DFT results

r2SCAN gives Be1 Pd3 Sc3 Si2 [P$\bar{6}$2m] a net magnetization of 0.0 μB/atom.